Crystal, Symmetry, Case, Theory, p contribution to the site's PAW-sphere spin magnetisation [electrons]
monoclinic O₂Zr, -, "nitrogen substituting for oxygen neighboring gallium substituting for zirconium, charge +3, spin 1/2, on the O site with 3 Zr at a mean 2.09 Å, about C1 symmetry, nucleus: O with 1 N at 1.29 Å and 2 Zr at 2.18 to 2.43 Å, 1.29 Å from the atom with the most spin", HSE, 0.192
monoclinic HfO₂, P2₁/c, "niobium substituting for hafnium neighboring lanthanum substituting for hafnium, charge +1, spin 1/2, about C1 symmetry, nucleus: O with 1 O at 2.09 Å and 4 Hf at 2.20 to 2.50 Å, with the most spin", HSE, 0.407